formula	symmetry	case	method	quadrupole coupling constant C$_{Q}$(²⁷Al) [MHz]	quadrupolar asymmetry parameter η$_{Q}$	Voronoi spin population of the atom [electrons]	p-projected spin magnetization within the atom's PAW sphere [electrons]	integrated d spin density inside the atomic PAW sphere [electrons]
α-Al$_{2}$O$_{3}$	#167	point defect $\mathrm{Ag_{i}}$, charge +2, spin 1/2, about Ci symmetry, nucleus: Al with 6 O at 1.82 to 1.99 Å, 3.71 Å from the atom with the most spin, mean of 2 alike	HSE06	-3.00	0.82	0.002	0.001	0.001